Simulation summary

According to r²SCAN+U, AgCu6VMo5O24 (P1, triclinic) has an electrons per atom (filled shells, Ag 4d) of 9.8, a band centre from the valence band top (filled shells, Ag 4d) of -1.79 eV, an electrons per atom (filled shells, Cu 3d) of 9.1, a band centre from the valence band top (filled shells, Cu 3d) of -4.28 eV, an electrons per atom (filled shells, V 3d) of 2.9 and a band centre from the valence band top (filled shells, V 3d) of -3.95 eV. At the r²SCAN+rVV10 level, BiIn2Se4 (Imma, orthorhombic) shows an electrons per atom (filled shells, Bi 6s) of 2.0, a band centre from the Fermi level (filled shells, Bi 6s) of -11.37 eV, an electrons per atom (filled shells, Bi 6p) of 2.3, an electrons per atom (filled shells, In 5s) of 1.2, a band centre from the Fermi level (filled shells, In 5s) of -6.17 eV and an electrons per atom (filled shells, In 5p) of 1.5. According to DFT-r2SCAN, Sc6SnSe5 (C2/m, monoclinic) has an electrons per atom (filled shells, Se 4p) of 4.8 and a band centre from the Fermi level (filled shells, Se 4p) of -5.15 eV. According to DFT-r2SCAN, Y3Pt2CuIn3 (P-62m, hexagonal) has an electrons per atom (filled shells, In 5s) of 1.2, a band centre from the Fermi level (filled shells, In 5s) of -5.88 eV, an electrons per atom (filled shells, In 5p) of 2.4 and a band centre from the Fermi level (filled shells, In 5p) of -2.61 eV. At the r²SCAN+rVV10 level, AgCoTe4 (C2/m) shows an electrons per atom (filled shells, Te 5p) of 4.2 and a band centre from the Fermi level (filled shells, Te 5p) of -3.46 eV. At the DFT-r2SCAN level, YbRu2Si2 (I4/mmm, tetragonal) shows an electrons per atom (filled shells, Yb 5d) of 1.8, a band centre from the Fermi level (filled shells, Yb 5d) of -3.93 eV, an electrons per atom (filled shells, Yb 4f) of 13.6, a band centre from the Fermi level (filled shells, Yb 4f) of -0.72 eV, an electrons per atom (filled shells, Ru 4d) of 7.5 and a band centre from the Fermi level (filled shells, Ru 4d) of -2.45 eV. At the r²SCAN+rVV10 level, C10H12N6O4S2 (P-1, triclinic) shows an electrons per atom (filled shells, C 2p) of 2.6, a band centre from the valence band top (filled shells, C 2p) of -4.87 eV, an electrons per atom (filled shells, H 1s) of 0.6, a band centre from the valence band top (filled shells, H 1s) of -6.04 eV, an electrons per atom (filled shells, O 2p) of 4.7 and a band centre from the valence band top (filled shells, O 2p) of -3.03 eV. At the DFT-r2SCAN level, BaSi7P10 (P1) shows an electrons per atom (filled shells, Ba 5p) of 6.0, a band centre from the valence band top (filled shells, Ba 5p) of -13.07 eV, an electrons per atom (filled shells, Si 3p) of 2.5, an electrons per atom (filled shells, P 3p) of 3.8 and a band centre from the valence band top (filled shells, P 3p) of -3.20 eV. According to DFT-r2SCAN, Ca3Ga2P4 (Pnnm) has an electrons per atom (filled shells, Ga 4s) of 1.0, a band centre from the valence band top (filled shells, Ga 4s) of -7.47 eV, an electrons per atom (filled shells, Ga 4p) of 1.9, an electrons per atom (filled shells, P 3p) of 4.4 and a band centre from the valence band top (filled shells, P 3p) of -2.25 eV. At the DFT-r2SCAN level, YCo4Ga8 (I4/mmm, tetragonal) shows an electrons per atom (filled shells, Ga 4p) of 2.2 and a band centre from the Fermi level (filled shells, Ga 4p) of -4.31 eV. At the DFT-r2SCAN level, KSr3IrO6 (R-3c, rhombohedral) shows an electrons per atom (filled shells, K 3p) of 5.9, a band centre from the valence band top (filled shells, K 3p) of -13.22 eV, an electrons per atom (filled shells, Ir 5d) of 6.4, a band centre from the valence band top (filled shells, Ir 5d) of -4.61 eV, an electrons per atom (filled shells, O 2p) of 5.1 and a band centre from the valence band top (filled shells, O 2p) of -3.22 eV. According to DFT-r2SCAN, Sn3PS4F3 (R3, rhombohedral) has an electrons per atom (filled shells, S 3p) of 4.5, a band centre from the valence band top (filled shells, S 3p) of -2.28 eV, an electrons per atom (filled shells, F 2p) of 5.6 and a band centre from the valence band top (filled shells, F 2p) of -4.72 eV.